Calculated properties

At the r²SCAN level, vacancy-assisted Os migration in Al$_2$Au (space group Fm-3m) (substituting for Al, as a complex with a vacant Al site) shows a Bader charge on Os at the saddle point of -2.38 e, a local magnetic moment on Os in the transition state of 0 μB, a relaxation volume ΔV$_{rel}$ at the transition state of -7.0 Å3, a closest Os-Al contact in the saddle-point configuration of 2.41 Å and a closest Os-Au contact in the saddle-point configuration of 2.99 Å.
At the rev-vdW-DF2 level, the band of the symmetric Ru-N stretch of N bonded to two C and two Ru (mixed with the motion of the slab's own bonds; one mode per cell) at the reacting site before the step NMe2* → NMe* + CH3* (earlier: NMe2 is adsorbed alone) on bare Ru(0001) surface (cell area 1.0 nm²) (remark: such values missed their lab check in r2SCAN+rVV10) shows a vibrational frequency in the harmonic approximation of 308 1/cm.
According to r²SCAN + Kubo-Greenwood on PBEsol geometries, randomly distributed Re_Ta substitutional defects in Ta (space group Im-3m) (defect-to-lattice-site ratio 3.0:100, frozen ions, orientationally averaged) has a ρ$_0$ of 3.5 μΩ-cm and a ρ$_{res}$/c (c = defect concentration) of 1.2 μΩ cm per % of sites.
At the rev-vdW-DF2//r²SCAN+rVV10 level, the reaction CBr4(g) → CBr3* + Br* (dissociative adsorption; CBr3 goes to the Al adatom and Br to the N rest atom) at an adatom and the nearest rest atom (bare Al and bare N) on AlN(000-1)-(2×2)-Al_ad, clean surface (1.00 nm² surface cell) (remark: not checked against measurements) shows a reaction energy relative to the separated reactants of -2.42 eV.
According to r²SCAN, Ir on N's site in Ta5N6 (space group P63/mcm) has an Ir Bader charge of -0.81 e, a magnetic moment on the Ir atom of 0 μB, a relaxation volume of 8.0 Å3, a minimum Ir-N distance of 2.44 Å and a minimum Ir-Ta distance of 2.48 Å.
According to r²SCAN+rVV10, the etch step Cl2(g) → Cl (on a further Ge) + Cl (on a further Si), with the surface's Si-Ge parted (the first reaction of Cl2 near the Si-Ge dimer bond of (*Ge)2(*GeH)SiH) on Si0.5Ge0.5(100)-(2×1), with one H on each dimer atom (near the site: one Ge atom starts bonded to H at 1.54, Si at 2.40, Si at 2.41, Si at 2.44 Å, 1.22 nm² cell) (remark: this method missed its lab check on barriers; another bond may react more easily; one random arrangement of the alloy) has an E$_a$ from the adsorbed state of 0.29 eV, an energy of the TS referenced to the separated reactants of 0.03 eV, an activation barrier in the reverse direction of 3.31 eV and an overall barrier (largest rise from any state to a later one) of 0.29 eV.
According to r²SCAN, the 24 In atoms in a-InGaO (In:Ga = 1:2) (quenched sample no. 7, free of defects) (remark: not checked against measurements; a learned potential made the glass) has an initial-state In 1s core-level shift (CLS) from the mean binding energy of all In sites, averaged over the 9 with 5 O nearest neighbours of 0.17 eV and an initial-state In 1s core-level shift (CLS) from the mean binding energy of all In sites, averaged over the 13 with 6 O nearest neighbours of -0.16 eV.
According to PBE0-D3(BJ)//ωB97X-D3(BJ), the reactant complex of the gas-phase ligand exchange IrF6 + Al(N(CH3)2)3 → Ir(N(CH3)2)F5 + Al(N(CH3)2)2F (spin multiplicity 4) (remark: not checked against measurements; spin-contaminated; strong spin-orbit coupling is left out) has a H$_{rel}$ (298 K, separated reactants as zero) of -361.0 kJ/mol.
According to GGA-PBEsol, the step along [-12-10] on the (10-10) surface of Co (space group P63/mmc) (unreconstructed, terrace ending in a close pair of planes, one layer high, from the vicinal (20-21) surface with terraces 7.9 Å wide, second lowest-energy edge termination in PBEsol, whose least coordinated atom is Co with 6 neighbours, for the Co atom with 6 neighbours within 2.92 Å) has a displacement Δz from the ideal bulk site along the outward normal of the vicinal surface of -0.23 Å, an average bond length change relative to bulk of -3.1 %, a centre of the occupied d band (ε$_d$ − E$_F$) of -1.98 eV and an on-site magnetic moment m of 1.84 μB.
According to GGA-PBEsol, (K,Ta)-substituted perovskite CaTiO$_3$ with 2 K_Ca and 2 Ta_Ti in a 8-f.u. cell (one quasi-random realization, no residual stress) (remark: not checked against measurements; the perovskite cell's tilts and polarity may come from its cation order) has a formation energy relative to 0.75 perovskite CaTiO$_3$ + 0.25 perovskite KTaO$_3$ of 110.0 meV per formula unit.
According to PBEsol + non-self-consistent spin-orbit coupling on rescaled r²SCAN geometries, a freestanding 1.1-nm-thick (111)-oriented thin film of OsSi (space group Pm-3m) (atomic layers: 13, termination: Si on both faces) has a N(E$_F$) of 0.353 states/(eV atom).
At the r²SCAN+rVV10 level, an In atom (in C2H6In; bonded to 2 C, and to 2 O of the surface) of the adsorbed product of the step O-H* + InMe3 → O-InMe2* + CH4 on hydroxylated wurtzite-phase ZnO(10-10) carrying 3.0 terminal and 3.0 bridging OH with 3.0 co-adsorbed H$_2$O per nm² (at a coverage of 0.75/nm²) (remark: the product may have lower forms) shows a minimum In–C bond length of 2.14 Å, an In-C bond length (max) of 2.15 Å, a shortest adsorbate–surface In–O distance of 2.14 Å, a maximum In–O bond distance to the substrate of 2.24 Å and a height above the topmost non-hydrogen atom of the adsorbate-free surface of 1.5 Å.
According to rev-vdW-DF2, Mn on W's site beside O on Se's site in free-standing monolayer 2H-WSe$_2$ (remark: its spin or shape changed in this method; not checked against measurements) has a binding energy of the complex (neutral defects, isolated defects minus complex) of -0.08 eV.
At the RPBE on rescaled r²SCAN geometries level, brittle cleavage parallel to the (100) crystallographic plane of PTa (space group I4$_1$md) (NbAs-type structure, a cut that shares one atomic plane's atoms between the two sides, with Ta and P outermost on both sides) (remark: not checked against measurements; the clean faces are a reconstruction, which may need heat to form) shows a work of cleavage into two relaxed (1×1) surfaces of 4.33 J/m².
At the r²SCAN level, a freestanding 3.1-nm-thick (111)-oriented thin film of Si$_2$Ti (space group Fddd) (a < b < c, 50 atomic layers thick, both surfaces Si-terminated, cut 0.28 Å above the next Si plane, T = 300 K, transport along [1-10]) (remark: not checked against measurements; partly reconstructed from the ideal cut) shows a ballistic conductance per unit width at E − E$_F$ = -0.2 eV of 20.9 G₀/nm, a ballistic conductance per unit width at E − E$_F$ = -0.1 eV of 20.0 G₀/nm, a ballistic conductance per unit width at E − E$_F$ = +0.1 eV of 16.5 G₀/nm and a ballistic conductance per unit width at E − E$_F$ = +0.2 eV of 14.2 G₀/nm.
According to HSE06-D3(BJ)//r²SCAN+rVV10, the reaction O-H* + O-SiH(NMe2)2* → (O)2SiH(NMe2)* + HNMe2 (later ligand exchange; following O-H* + SiH(NMe2)3 → O-SiH(NMe2)2* + HNMe2; the grafted Si is bonded to one O of the surface) on monoclinic HfO$_2$(-111) hydroxylated to 2.3 terminal OH/nm² and 2.3 bridging OH/nm² (1.31 nm² supercell) (remark: not checked against measurements; other bonds change too; the by-product is still bonded) has an E$_{adsorbed}$ products − E$_{reactants}$, before desorption of 0.81 eV.